DFT results

1. zinc-blende HfC (space group F-43m), -1.5% uniaxial strain along [001]: DFT (PBEsol) average volume per atom 15.8 Å^3/atom
2. triclinic InAl$_2$Sc$_3$N$_6$ (space group P1), chemically ordered, Cm: PBE0 theoretical bandgap 3.12 eV
3. hexagonal VLaSe$_4$ (space group P$\bar{6}$m2): hybrid DFT (HSE06) net spin moment 0.33 μB per atom
4. PtPdSe2S2, sheet, +1.6% biaxial strain in its plane: hybrid DFT (HSE06) IP 6.17 eV
5. alpha-sodium metaaluminate, under biaxial strain of +2.4% in the (0001) plane: DFT (PBE) (remark: doubtful) lowest optical phonon frequency at Γ (imaginary shown as negative) 183.5 cm^-1
6. orthorhombic ZnGeN2 (space group Pna21), -3% biaxial strain in the (001) plane: DFT (PBEsol) (remark: doubtful) avg. in-plane stress (+ = tension) -13.15 GPa
7. monoclinic Pb$_3$CoAg$_{10}$O$_{12}$ (space group C2): DFT (r2SCAN) net spin moment 0.14 μB per atom
8. double perovskite barium magnesium tungstate (space group Fm$\bar{3}$m), +1.6% biaxial (001) strain at constant perpendicular cell length: CHGNet 0.3.0 (machine-learned potential) energy relative to the unstrained structure 5.011 meV/atom, avg. in-plane stress (+ = tension) 3.538 GPa